Simulation summary

Sn3PbS2Se2, sheet, +1.5% biaxial strain in its plane; SevenNet-l3i5 (machine-learned potential); energy difference ΔE with respect to the unstrained lattice 2.655 meV atom⁻¹; average in-plane stress (tensile positive) 0.587 N/m